First-principles data

KEuPdO3(1 0 0) slab (C2/m), film thickness 12.6 Å / hybrid DFT (HSE06) / magnetic moment 1.00 μB per atom
Mn2GeI6 (P-31m), sheet, 2 layers / rVV10 (remark: not the ground state) / magnetic moment 1.11 μB per atom
NiCu5 (P-3m1) / HISS / magnetic moment 0.17 μB per atom
NaFeO6I(11-20) slab (P312), film thickness 10.0 Å / DFT (r2SCAN) / magnetic moment 0.44 μB per atom
La3FeAu(0 1 0) slab (C2/m), film thickness 5.7 Å / HISS / magnetic moment 0.08 μB per atom
VWMoGe6(1 0 0) slab (Fmm2), film thickness 7.0 Å / DFT-PBEsol / magnetic moment 0.14 μB per atom
NdO2(0 1 0) slab (C2/m), film thickness 6.0 Å / DFT-PBEsol / magnetic moment 0.89 μB per atom
Nd2Cu2Cd (Cmmm) / DFT (LDA) / magnetic moment 1.48 μB per atom
Gd2O3, thin film exposing the (11-20) face, approximately 7 Å thick, with Ga on the outermost Gd sites / hybrid DFT (HSE06) / magnetic moment 1.40 μB per atom
Fe5Si(11-20) slab (P-3m1), film thickness 5.9 Å / DFT-PBEsol / magnetic moment 1.80 μB per atom
Co3IrGa4 (Pmmm) / DFT (LDA) / magnetic moment 0.01 μB per atom
NbFe2In(1 1 0) slab (Fm-3m), film thickness 8.6 Å / DFT (r2SCAN) / magnetic moment 1.10 μB per atom
MnFe2Co3 (Cmmm) / SOGGA / magnetic moment 2.03 μB per atom
Fe5Pt2Pd2Ni (P4mm), (110) surface, 5.6 Å film / HSE12 / magnetic moment 1.91 μB per atom
SrCoAsO6(11-20) slab (P312), film thickness 7.3 Å / DFT-PBEsol / magnetic moment 0.22 μB per atom
Fe3Ir, thin film exposing the (100) face, thickness ≈ 8 Å, indexed as {0001} in the underlying hexagonal cell, Mn substituted for the outermost Fe / DFT (r2SCAN) / magnetic moment 2.36 μB per atom
MnPd6Sb (P4/mmm) / DFT-PBEsol / magnetic moment 0.57 μB per atom
Mn2Fe3Pd3Ni2 (P4mm) / DFT (r2SCAN) (remark: not the ground state) / magnetic moment 2.01 μB per atom
GdPt2Ge2 (P4/nmm) / MS-B86bl / magnetic moment 1.45 μB per atom
PtPd3Ni4 (I4/mmm) / DFT (r2SCAN) / magnetic moment 0.63 μB per atom
Tb2O2Te(1 0 1) slab (I4/mmm), film thickness 3.7 Å / DFT-PBEsol / magnetic moment 2.40 μB per atom
CrCo5 (C2/m), (100) surface, 7.3 Å film / DFT-PBEsol (remark: doubtful) / magnetic moment 0.89 μB per atom
CoNi4(0 0 1) slab (I4/m), film thickness 6.9 Å / DFT-PBEsol / magnetic moment 0.90 μB per atom
NaNiO2(1 0 0) slab (Pmmn), film thickness 8.4 Å / MS-B86bl / magnetic moment 0.38 μB per atom
LaCoNiP2, thin film exposing the (100) face, approximately 8 Å thick, with Gd on the outermost La sites / DFT (r2SCAN) / magnetic moment 0.85 μB per atom
Na3HoCl6 (P2_1/c) / mTASK / magnetic moment 0.40 μB per atom
Pb2RuBiO6(0 0 1) slab (P2_1/c), film thickness 4.2 Å / hybrid DFT (HSE06) (remark: not the ground state) / magnetic moment 0.10 μB per atom
Fe5Al2 (R-3m), (10-11) surface, 10.2 Å film / DFT (LDA) / magnetic moment 1.48 μB per atom
Sc2V3O8 (C2/m), (100) surface, 14.9 Å film / DFT-PBEsol / magnetic moment 0.38 μB per atom
Cu4CoSnSiS7 (P1) / r2SCANh (remark: not the ground state) / magnetic moment 0.21 μB per atom
IrRhCo2(1 0 0) slab (I-4m2), film thickness 5.4 Å / DFT-PBEsol / magnetic moment 0.94 μB per atom
Zr8CrFe2Pt (C222) / DFT (r2SCAN) / magnetic moment 0.22 μB per atom